{"formula": "Sr-Ca-Ga compound SrCa2Ga3", "sg": "Cmmm", "xc": "r²SCAN", "average atomic basin volume of strontium from Bader analysis [Å³]": 20.0, "average atomic basin volume of calcium from Bader analysis [Å³]": 15.2, "average atomic basin volume of gallium from Bader analysis [Å³]": 35.0}
{"formula": "Pr2(C2O4)3·6H2O", "sg": "P2_1/c", "xc": "r2SCAN+rVV10", "average atomic basin volume of praseodymium from Bader analysis [Å³]": 16.3, "average atomic basin volume of hydrogen from Bader analysis [Å³]": 1.8, "average atomic basin volume of carbon from Bader analysis [Å³]": 5.1, "average atomic basin volume of oxygen from Bader analysis [Å³]": 16.1}